- InCuS2 in Pmn21: PBEsol G_VRH 24.02 GPa, Young's modulus (Voigt–Reuss–Hill average) 64.82 GPa, Poisson's ratio (Voigt–Reuss–Hill average) 0.349, polycrystalline P-wave velocity 4.635 km/s, speed of sound (shear waves, polycrystal) 2.230 km/s, ΘD (elastic) 271.2 K [lab value: InCuS2 (chalcopyrite, I-42d): Debye temperature = 273 K (low-temperature limit, T to 0 K)]
- Al3In2P3Sb2 in R3m: PET-OMAD-S (machine-learned potential) G_VRH 26.31 GPa, Young's modulus (Voigt–Reuss–Hill average) 68.95 GPa, C11 97.59 GPa, C12 43.67 GPa, C13 35.21 GPa, C33 122.3 GPa
- ZrLa2MgO6 in C2/m: PBEsol G_VRH 70.19 GPa, Young's modulus (Voigt–Reuss–Hill average) 180.7 GPa, Poisson's ratio (Voigt–Reuss–Hill average) 0.287, polycrystalline P-wave velocity 6.143 km/s, speed of sound (shear waves, polycrystal) 3.355 km/s
- In4AlAs3Sb2 in Cm: SevenNet-l3i5+D3(BJ) (machine-learned potential) G_VRH 18.15 GPa, Young's modulus (Voigt–Reuss–Hill average) 48.79 GPa, Poisson's ratio (Voigt–Reuss–Hill average) 0.344, HV (empirical estimate) 2.741 GPa, polycrystalline P-wave velocity 3.782 km/s, speed of sound (shear waves, polycrystal) 1.845 km/s